Calculated properties

According to PBEsol, the point defect Pb$_{Si}$ (3-fold site) in Sc$_{2}$FeSi$_{2}$ (C2/m) (site fraction 1/12) has a density of states within about 0.4 eV of the Fermi level of 0.702 states/eV per atom.
At the PBEsol level, Lu$_{3}$TeSe$_{2}$H$_{3}$ (R32) shows a volume of 15.9 Å³ per atom.
According to r²SCAN+D3(BJ)-ATM, CaZn4Al2 (I4/mmm) has a formation energy of -0.15 eV per atom.
At the PET-OMAD-S (machine-learned potential) level, a neutral Be-on-Nb antisite in Be12Nb (I4/mmm) (52-atom cell, Nb-rich) shows a formation energy of 3.42 eV.
At the EAM (force field) level, the (001) surface of Ta2W (I4/mmm) (9.8 Å film) shows a surface energy of 2.45 J/m².
At the optB88-vdW level, the (100) surface of WPtAu (P4/nmm) (9.7 Å film) (remark: doubtful: it includes the strain energy of another functional's geometry) shows a surface energy of 2.25 J/m².
At the PBEsol level, Cd4HgSeTe4 (Cm) (remark: without LO-TO splitting) shows a highest zone-center phonon of 178 cm⁻¹.
According to MACE-MPA-0 (machine-learned potential), YAlCO (R-3m) has a shear modulus (Hill average) of 90.07 GPa, a Young's modulus (Hill average) of 226.6 GPa, an elastic constant C11 of 278.4 GPa, an elastic constant C12 of 97.97 GPa, an elastic constant C13 of 96.64 GPa and an elastic constant C33 of 263.3 GPa.
At the PBEsol level, Sc$_{6}$WSb$_{2}$ (P31m) shows a calculated gap between filled and empty levels of 0.000 eV.
At the r²SCAN level, the (10-10) face of Sc$_{4}$PdNi$_{3}$ (R-3m) (d$_{slab}$ = 5.2 Å) shows a work function of 3.31 eV.
According to LDA, the (11-20) surface of CdCN2 (R-3m) (15.9 Å film) has an ionization energy of 5.26 eV.
According to PET-MAD-S 1.6 (machine-learned potential), ordered Ba$_{0.75}$Sr$_{0.25}$CdSbBr (Pm) has a shear modulus (Hill average) of 14.17 GPa, a Young's modulus (Hill average) of 36.13 GPa, a highest zone-centre vibration of the computed cell of 145.2 cm⁻¹, a Poisson's ratio (Hill average) of 0.275, a longitudinal speed of sound in a polycrystal of 2.934 km/s and a transverse speed of sound in a polycrystal of 1.636 km/s.